Ti2Ge in I4/mcm, on the lattice of Hf2Ge by r²SCAN => density of states within about 0.2 eV of the Fermi level 0.614 states/eV per atom
H2Ba2SOI2 in #8, lattice fixed to that of H2Pb2SOI2 by DSH => theoretical smallest direct gap 4.831 eV
RbK3Na2As2 in #156 by r²SCAN (remark: without LO-TO splitting) => highest zone-center phonon frequency 161 cm⁻¹
Mn2W in #12 by SevenNet-l3i5 (machine-learned potential) (remark: without LO-TO splitting) => highest zone-center phonon frequency 325 cm⁻¹